{"formula": "unsupported (011) nanosheet comprising 8 cationic layers of m-Hf₀.₅Zr₀.₅O₂ (P21/c)", "case": "alternating Hf/Zr layers, coverage of 1 NH₃ per 38 Å² surface cell on each side", "xc": "one-shot HSE06 on r2SCAN+rVV10 orbitals and geometries", "remark": "this method missed its lab check; sensitive to the arrangement of H; the k-mesh can miss a band edge", "E_vac − E_VBM(bulk) on the side with the higher vacuum level [eV]": 6.89, "E_vac − E_VBM(bulk) on the side with the lower vacuum level [eV]": 6.85}
{"formula": "substrate-free ultrathin film of anatase-type TiO₂ (parent space group I41/amd, (101) orientation, 6 cation layers)", "case": "2 × 1 lateral supercell, no passivation, Y_Ti ×2 and V_O ×1 per 39 Å² cell, dopants in the outermost cation plane", "xc": "r2SCAN+rVV10", "remark": "not checked against measurements; the k-mesh can miss a band edge", "ionization potential (IP) at the face nearest the dopants [eV]": 6.43, "ionisation potential of the surface furthest from the dopants [eV]": 7.69, "electron affinity (EA) at the face closest to the dopants [eV]": 3.79, "depth of the conduction band minimum below the vacuum level of the far face [eV]": 5.05, "calculated band gap (counting any surface states) [eV]": 2.64}
{"formula": "free-standing SnO₂ in the rutile structure (P42/mnm, (110) slab, thickness = 6 cation layers)", "case": "2 × 1 lateral supercell, no passivation, Al_Sn ×2 and V_O ×1 per 43 Å² cell, dopants in the outermost cation plane", "xc": "one-shot HSE06 on r2SCAN+rVV10 orbitals and geometries", "remark": "not checked against measurements; the k-mesh can miss a band edge", "ionization potential (IP) at the face nearest the dopants [eV]": 8.68, "ionisation potential of the surface furthest from the dopants [eV]": 8.62, "electron affinity (EA) at the face closest to the dopants [eV]": 6.24, "depth of the conduction band minimum below the vacuum level of the far face [eV]": 6.19, "calculated band gap (counting any surface states) [eV]": 2.44}
{"formula": "a free-standing (101) film of 6 cation layers cut from tetragonal (P42/nmc) ZrO2", "case": "indexed on a 3.6 × 3.6 × 5.2 Å cell, with 2 H2O taken up on each face, doped with 1 Sr for Zr and 1 O vacancy per 45 Å² cell, dopants in the middle layers", "xc": "one-shot HSE06 on r2SCAN+rVV10 orbitals and geometries", "remark": "not checked against measurements; sensitive to the arrangement of H; the k-mesh can miss a band edge", "surface ionization potential on the side where the vacuum level lies higher [eV]": 7.73, "ionisation potential referenced to the lower of the two faces' vacuum levels [eV]": 7.59, "E_vac − E_CBM at the surface with the higher vacuum level [eV]": 1.99, "electron affinity of the surface with the lower vacuum level [eV]": 1.86, "calculated band gap (counting any surface states) [eV]": 5.73}